Simulation summary

Crystal & Symmetry & Method & Shear modulus (Hill average) [GPa] & Young's modulus (Hill average) [GPa] & Elastic constant C11 [GPa] & Elastic constant C12 [GPa] & Elastic constant C13 [GPa] & Elastic constant C33 [GPa] \\
\hline
Hf3N & R-3c & PET-OMAD-S (machine-learned potential) & 74.78 & 190.8 & 231.7 & 95.77 & 90.17 & 263.7 \\